Simulation summary

Formula	Space group	Case	Method	Remark	Result	expt.
SiGe	P3m1	-	optB88-vdW	-	calculated maximum gap around the Fermi energy 0.355 eV; calculated ε(lowest unoccupied) − ε(highest occupied) 0.355 eV	Si0.5Ge0.5 (alloy, amorphous): optical gap = 1.43 eV (film, hydrogenated a-Si,Ge:H, about 50 at.% Ge, magnetron sputtered, Tauc plot)
KCuH₂	C2/m	(1 1 0) facet, t_film = 4.2 Å	r2SCAN meta-GGA	-	ionization potential 3.48 eV	-
Ta₄NbPt	Amm2	-	r2SCAN meta-GGA	doubtful: the cell and its end members may not have kept one structure	ΔH_mix relative to Nb₅Pt (Cmmm) and Ta₅Pt (Cmmm) -11.89 meV per atom	-
Ti2V5W5	P3m1	neutral W-on-Ti antisite (14-fold site), 36-atom cell, from the pure elements	r2SCAN-L	doubtful: it includes the strain energy of another functional's geometry	E_f -0.24 eV	-
Ba₂IrO₄	I4/mmm	Lu on the Ba site (Lu_Ba), 1/10 substitution	MS-PBEl	doubtful: it includes the strain energy of another functional's geometry	substitution energy E_sub -0.91 eV	-
CsCdAs	P4/nmm	(1 0 0) facet, t_film = 11.5 Å	DFT-LDA	-	ionization potential 2.84 eV	-
SrVO₃	P2₁/m	-	HSEsol	-	calculated ε(lowest unoccupied) − ε(highest occupied) 2.390 eV; maximum spin magnetic moment on a single atom 0.795 μ_B	-
BaHfP2	R-3m	-	DFT-LDA	-	mean density of states in a window of roughly ±0.2 eV centred on EF 0.189 states/eV per atom; ⟨vF⟩ 5.349 10⁵ m/s	-
CrIr₅	Cmmm	-	DFT (PBEsol)	-	longitudinal wave velocity of the polycrystalline aggregate 5.746 km s⁻¹; polycrystalline shear wave velocity 3.398 km s⁻¹; Debye characteristic temperature from elastic data 469.2 K	-
Sr₂AlO₃H	I4mm	neutral Sr vacancy (V_Sr) (next to 4 H and 5 O), supercell of 35 atoms	r2SCAN meta-GGA	-	average outward relaxation of the first-neighbor shell around the defect 0.122 Å; maximum displacement of a host atom from its unrelaxed position 0.187 Å	-
Sr₂Mg₂ZnAu₃Ga₄	Cm	-	r2SCAN meta-GGA	-	volume per atom 21.2 Å³/atom	-
Cs2Se	-	(010) film, about 10 Å thick	DFT (PBEsol)	-	ionization potential 2.68 eV	-